{"compound": "LaMn2Si2", "space_group": "I4/mmm, no. 139", "method": "DFT (PBEsol)", "length of lattice vector a [Å]": 3.964, "cell length c [Å]": 10.50, "crystal density [g/cm3]": 6.138, "average nearest-neighbour interatomic distance [Å]": 2.507, "shortest interatomic contact [Å]": 2.355, "expt.": "a = 4.114, c = 10.611 Å (ThCr2Si2 type, powder, X-ray diffraction)"}